(NH2 + H)/AlN(10-10) (one Al-NH2 bond per top Al, one N-H bond per top N), Cl atom (bonded to Al; accepting 2 H bonds from N) of intact adsorbed AlMe2Cl, at a coverage of 1.08/nm²
functional: r2SCAN on r2SCAN+rVV10 geometries
net Bader charge of the chlorine atom in the ground state: -0.83 e
net Bader charge of the core-ionized chlorine atom, core-hole charge included: -0.03 e
adsorbate Bader electron gain in the core-hole state (overstates charge transfer): 0.12

zircon (ZrSiO4), zirconium-site vacancy, total magnetic moment 1 μB for q = -3 and 0 μB for q = -4
functional: HSE06 hybrid DFT
remark: one charge is never the lowest (negative U); the carrier changes its orbital on the way; such barriers missed their lab check, and real ones can be far lower
classical barrier for electron capture at charge state -3 (configuration-coordinate diagram): 1.70 eV
electron capture barrier from Marcus theory (initial charge state -3): 2.25 eV
Marcus barrier height for hole trapping at the defect with charge -4: 0.07 eV

bulk InAs (F-43m) in which 3.12% of the indium sites are occupied by lead (impurity density 5.6×10²⁰ cm⁻³), neutral dopants in a periodic supercell, lattice constants fixed at the undoped r2SCAN+rVV10 values, without SOC
functional: TASK on r2SCAN geometries
remark: not checked against measurements; its carriers are neither clearly free nor bound; the conduction band edge is ill-defined
lowest majority-spin CBM sublevel shift (doped minus undoped): -0.326 eV
spectral weight of the lowest-energy component of the split conduction band edge E_c for majority-spin electrons: 66 %
ΔE on doping (2nd-lowest sublevel of the split CB edge, majority spin): 0.373 eV
majority-spin spectral weight of the second-lowest level of the split bottom of the conduction band: 32 %

bare (0001)-oriented β-Si3N4 surface, intact adsorbed TaCl5, at a coverage of 0.67/nm²
functional: r2SCAN on r2SCAN+rVV10 geometries
remark: the surface is metastable, as it has a lower form; partly dissociated, with a bond stretched by over 18%
adsorbate-induced vacuum level shift relative to the adsorbate-free surface: -0.45 eV

alpha-quartz SiO2, pair made of a substitutional hafnium impurity at the silicon site and a substitutional zirconium impurity at the silicon site, lowest formation energy configuration for each q
functional: r2SCAN meta-GGA
remark: the supercell may bias an open shell's anisotropy; depends on the cell's size; not checked against measurements
min eig(P_ij), elastic dipole tensor, q = +1, E_F − E_VBM = 0 (positive for expansion): -3.2 eV
median eigenvalue of P_ij for q = +1 and E_F = E_v (positive = lattice expansion): 2.7 eV
largest principal value of the elastic dipole tensor in charge state +1 with the Fermi level at the VBM (positive for lattice expansion): 13.7 eV

ZnF2(110), ligand transfer F* + SiCl4 → Cl* + SiFCl3, which hands Cl to a top Zn atom (originally bonded to 5 F), 1.65 nm² cell
functional: ωB97M-V//r2SCAN+rVV10
remark: not checked against measurements
energy of the most strongly bound state found relative to the separated reactants: -1.60 eV
ΔE (most strongly bound state found → separated products): 0.79 eV

SiH* → H* + Si* on Co/Si-terminated CoSi2(110)
functional: harmonic transition-state theory on optB88-vdW//rev-vdW-DF2
remark: the same calculation in rev-vdW-DF2 missed its lab check on barriers
log10 of the forward rate coefficient in s⁻¹ at 200 °C: 7.8
log10 of the forward rate coefficient in s⁻¹ at 300 °C: 8.8
log10 of the forward rate coefficient in s⁻¹ at 400 °C: 9.5
log10(k_rev/s⁻¹) at 300 °C, per site at unit coverages: 11.1

hydroxylated wz-ZnO(0001) (5.6 μ-OH nm⁻²), Si atom (in H8NSi3; bonded to 4 H and N) of reacted trisilylamine (split into H8NSi3 (on O and Zn) and H (on Zn)), at a coverage of 0.92/nm²
functional: HSE06 ΔSCF on r2SCAN+rVV10 geometries
remark: its lab check passed, but had no case like this; the slab has an unscreened polarization field; the slab's own field lowers the top's lines by roughly 0.2 eV against the substrate's; other products may be lower
Si 2p3/2 BE (vs. E_vac of the adsorbate-free surface, one-point calibration to experiment): 104.11 eV

fluorinated monoclinic HfO2(-111) surface (18.3 F/nm²), surface Hf atom (bonded to 4 F and 4 O; 2.2 Å below the adsorbate-free surface's top heavy atom; one of 2 alike) beside intact adsorbed acetone, at a coverage of 0.76/nm²
functional: HSE06 ΔSCF on r2SCAN+rVV10 geometries
remark: its lab check passed, but had no case like this; the surface is metastable, as it has a lower form; a bond of the surface opens; less sure for a transition metal in a compound
ΔBE(Hf 4f7/2) vs. the substrate peak: 0.93 eV

Mo(C6H6)2 adsorbed on Mo(321) already carrying 10.8 H adatoms per square nanometre, slab area 1.67 × 10⁻¹⁴ cm² per cell
functional: rev-vdW-DF2
remark: an adsorbate's ring lies on the surface, and has nearly left its metal
Bader charge on the adsorbate (net): -1.38 e
work function change upon adsorption, ΔΦ: -1.09 eV
upper end of the adsorbate's harmonic vibrational spectrum: 3091 cm-1

interstitial Ni in fluorinated silica glass (SiOF) containing 7% F, Fermi level in the centre of the gap
functional: r2SCAN+rVV10 on r2SCAN geometries
remark: not checked against measurements; the glass is a bond-switching model
thermodynamically stable charge state: 1 e

third transition state for Si–N bond cleavage by aqueous OH⁻ in the silicon nitride cluster model Si(NH2)3-NH2, 4 further explicit waters, etchant at 1 mol/L, associative path; at this point: Si-N breaks
functional: ωB97M-V/SMD//B3LYP-D4
Wiberg bond order (WBO) of the silicon–nitrogen bond to the leaving group: 0.22
IAO atomic charge at the Si centre: 1.73 e
net atomic charge of the leaving N from IAO population analysis: -0.80 e

the gas-phase reaction [ZnCl(OMe)]2 → 2 ZnCl(OMe)
functional: a collision-limit estimate on CCSD(T)//PBE0-D3(BJ)
remark: not checked against measurements
log₁₀ of the upper-bound high-pressure-limit rate coefficient in s⁻¹ at 300 °C: 0.1
log₁₀ of the upper-bound high-pressure-limit rate coefficient in s⁻¹ at 400 °C: 2.9

amorphous Ga2O3, O atom (of a hydroxyl; neighbours Ga at 1.88 Å (which has 4 O), Ga at 1.94 Å (5 O); H at 0.976 Å; 0.98 Å from the defect) at interstitial H (charge +1; as a hydroxyl; nearest metals Ga at 2.5 Å, Ga at 2.5 Å, Ga at 2.8 Å, Ga at 2.9 Å and Ga at 3.2 Å), 1 eV broadening, energy scale calibrated to ZnO's measured peak
functional: LAK with a full core hole on r2SCAN geometries
remark: such values missed their lab check; a learned potential made the glass; includes a lasting rearrangement of the glass
E_onset (O K-edge, σ = 0.25 Mb): 534.33 eV
intensity-weighted mean energy of the O K-edge absorption (528–548 eV): 539.62 eV
photon energy of the 1st of 2 absorption maxima at the oxygen K edge: 536.2 eV
O K-edge NEXAFS peak energy (2nd peak out of 2): 538.4 eV

m-ZrO2, pair made of a substitutional chlorine impurity at the oxygen site and a substitutional hafnium impurity at the zirconium site, charge 0, spin 1/2, on the O site with 3 Zr at a mean 2.09 Å, about C1 symmetry, nucleus: Zr with 7 O at 2.06 to 2.29 Å, 3.12 Å from the atom with the most spin
functional: r2SCAN on HSE06 geometries
remark: hardly checked against measurements for such a metal; much of the isotropic part may be the PAW potential's error; the isotropic part is numerically unsure by about 3 MHz; the orbital term is left out, and may be large; the isotropic part lacks core polarization; in a test radical the isotropic part was over 25% off the all-electron value
⁹¹Zr isotropic hyperfine coupling constant: 28.7 MHz

Ge4SeS3 (space group P-1), interstitial Ag, an ordered alloy
functional: HSE06 hybrid DFT
remark: a lower state may be missing; this method missed its lab check
highest stable charge state: 1 e
lowest stable charge state: -1 e

paratellurite (TeO2), interstitial gold atom, using elemental reference phases for the atomic chemical potentials
functional: r2SCAN with HSE06 band edges
remark: a lower state may be missing; not checked against measurements
formation energy (E_F = E_g/2): 2.96 eV
ground-state defect charge for E_F − E_V = E_g/2: 1 e

amorphous Ga-Zn oxide (Ga:Zn = 1:2), O atom (bonded to 2 Ga and 1 Zn; 2.85 Å from the defect) at an O vacancy (charge +2; the missing O was bonded to 1 Ga and 2 Zn; nearest metals Zn at 2.3 Å, Zn at 2.6 Å, Ga at 2.9 Å, Zn at 3.1 Å and Zn at 3.1 Å)
functional: r2SCAN meta-GGA
remark: such values missed their lab check; a learned potential made the glass
¹⁷O quadrupole coupling C_Q (eQV_zz/h): 4.26 MHz
EFG asymmetry parameter η: 0.58

a bilayer of SnSSe (Se-Sn-S from the bottom) on SnS2 in AbC BaC stacking, sites lettered from the bottom, anions in capitals, strained to a common lattice
functional: HSE06 on r2SCAN+rVV10 geometries
remark: not checked against measurements
E_VBM(Γ) − E_vac (top side): -6.777 eV
layer 1 contribution to the VBM (layers counted from the bottom): 0.00 %
layer 2 contribution to the VBM (layers counted from the bottom): 100 %
CBM energy at the M point referenced to the top-surface vacuum level: -5.336 eV
CBM weight on layer 1 from the bottom: 87 %
CBM weight on layer 2 from the bottom: 13 %

zircon-type HfSiO4, substitutional copper impurity at the hafnium site, total magnetic moment 2 μB for q = -1 and 1 μB for q = -2
functional: r2SCAN + one-dimensional multiphonon theory with HSE06 coupling
remark: from an extrapolated curve; other routes probably dominate; such values missed their lab check badly, and real capture can be far faster
direct multiphonon hole capture cross-section at 300 K, charge state -2: 2.2e-19 cm²

bulk AlSb (F-43m) in which 3.12% of the aluminum sites are occupied by tin (impurity density 5.4×10²⁰ cm⁻³), neutral dopants in a periodic supercell, lattice constants fixed at the undoped r2SCAN+rVV10 values, without SOC
functional: LAK on r2SCAN geometries
remark: not checked against measurements
computed undoped band-gap energy E_g0: 1.645 eV

InAlP2 (space group P-4m2), interstitial Ru
functional: DD-RSH-CAM
remark: a lower state may be missing; less sure for a partly filled d or f shell; this method missed its lab check
trap level E_t − E_v (2+/+): 0.53 eV
trap depth E_c − E_t (2+/+): 1.84 eV
trap level E_t − E_v (+/0): 1.01 eV
trap depth E_c − E_t (+/0): 1.36 eV

GaN, V_Ga, q = -3
functional: r2SCAN + T-matrix
remark: not checked against measurements; the defect's scattering is probably a little low; a charged defect's resonance can depend on the cell's size; a lower structure may have been missed; this charge state may not be the stable one
lowest resonant phonon-scattering frequency, sharp or broad, from the scattering phase shifts: 4.1 THz

bare (0001)-oriented slab of hexagonal La2O3, O atom (bonded to Ru, and to La of the surface; one of 3 alike) of intact adsorbed RuO4, at a coverage of 0.83/nm²
functional: r2SCAN+rVV10
bond distance R(O–Ru): 1.73 Å
bond length between adsorbate O and surface La: 2.60 Å
z coordinate relative to the highest non-hydrogen atom of the slab without adsorbate: 1.9 Å

tetragonal (P4mm) BaTiO3(001) sandwiched between short-circuited Pt(001) electrodes, thickness 17 cation planes, TiO2 ends, fcc Pt electrodes strained to the ferroelectric, ideal sharp monodomain model, complete Sn replacement of the top interface's outermost cations, polarized toward the top, plane 1 at the interface P points away from
functional: r2SCAN+rVV10
remark: not checked against measurements
cation–anion polar displacement along the film normal in cation plane 1: 0.08 Å
cation–anion polar displacement along the film normal in cation plane 2: 0.18 Å
cation–anion polar displacement along the film normal in cation plane 3: 0.18 Å
cation–anion polar displacement along the film normal in cation plane 4: 0.18 Å
cation–anion polar displacement along the film normal in cation plane 5: 0.18 Å
cation–anion polar displacement along the film normal in cation plane 6: 0.18 Å

a-In–Ga–Zn–O with cation ratio In:Ga:Zn = 1:3:2, Ga atom (with a share of the trapped electrons; neighbours O at 1.95, 1.95 and 1.98 Å; nearest metal Zn at 2.56 Å; 1.46 Å from the defect) at an O vacancy with one H 2.6 Å away (charge -1; as H on metal; the missing O was bonded to 1 Ga and 3 Zn; the metals nearest to the vacant site are Ga at 1.5 Å, Zn at 1.7 Å, Zn at 1.8 Å, Zn at 3.0 Å and Ga at 3.3 Å)
functional: r2SCAN meta-GGA
remark: not checked against measurements; a learned potential made the glass; metals trap two of the electrons, and in HSE06 such forms are almost never as stable as charge +1; without the cell's charged background, about 0.2 eV higher per unit of positive charge; with the core hole its sign may differ
ΔE_B(Ga 1s, initial state) with respect to the pristine-film Ga average: 0.17 eV
Ga 1s binding energy shift in the initial-state approximation, relative to the same atom without the defect: 0.39 eV

GaP(110) slab, otherwise clean, reaction Ga(C2H5)2* → GaC2H5* + H* + C2H4(g) (β-hydride elimination; the group's β H atom goes to a surface Ga atom that is three or more bonds from its site) at two bonded surface atoms (Ga-H and P-Ga(C2H5)2), simulation box cross-sectional area: 1.25 nm2
functional: r2SCAN+rVV10
transition-state shift in the cell's outward dipole with respect to the surface before the reaction step: 0.21 e Å
Hirshfeld atomic charge q of the H reaction center at the transition state: -0.07 e
post-step minus pre-step surface dipole moment per cell (outward positive, any released gas excluded): -0.03 e Å

antipolar Pbca phase of ZrO2 with Pr substituted on 12.5% of the cation sites and 3.12% of the O sites vacant for charge compensation, unstressed, disorder represented by a single Zr28Pr4O62 quasirandom cell
functional: r2SCAN meta-GGA
remark: not checked against measurements
shortest pseudocubic lattice parameter: 5.136 Å
intermediate edge length of the pseudocubic cell: 5.191 Å
long-axis lattice parameter of the pseudocubic cell: 5.274 Å

gas-phase ligand metathesis Ti(N(CH3)2)4 + SiH(CH3)3 → TiH(N(CH3)2)3 + Si(CH3)3(N(CH3)2)
functional: ωB97M-V//ωB97X-D3(BJ)
remark: not checked against measurements; a lower saddle may exist
enthalpic barrier at 298 K from infinitely separated reactants along the singlet reaction path: 65.5 kJ mol⁻¹

isolated Nb adatom at a close-packed step edge of Cu(100)
functional: transition-state theory on PBEsol with r2SCAN+rVV10's prefactor
remark: the same calculation in r2SCAN+rVV10 missed its lab check on barriers; the adatom is metastable, as it's lower once it enters or rearranges the surface; functionals disagree on its spin
rate constant k(25 °C) per path for hops along the step's lower edge: 1.8e+06 s⁻¹
rate constant k(100 °C) per path for hops along the step's lower edge: 3.2e+07 s⁻¹
rate constant k(250 °C) per path for hops along the step's lower edge: 8.1e+08 s⁻¹
rate constant k(400 °C) per path for hops along the step's lower edge: 4.9e+09 s⁻¹

Al2Pt (space group Fm-3m, No. 225), cubic fluorite, compressed along [110] with the remaining strain components free to relax
functional: r2SCAN meta-GGA
remark: past the first instability in r2SCAN
lowest phonon frequency at 6% compressive strain (small-supercell wavevectors, translational modes excluded, negative if imaginary): -1.06 THz

fourth transition state in the aqueous cleavage of the Si-O bond of Si(NH2)2(OH)-OSiH3 (a cluster model of silicon oxynitride) by H2F3⁻, 3 further explicit waters, etchant at 1 mol/L, associative path; at this point: Si-O breaks
functional: B3LYP-D4/C-PCM
Si–O(leaving group) distance: 2.842 Å
unsigned wavenumber of the imaginary mode: 112 cm-1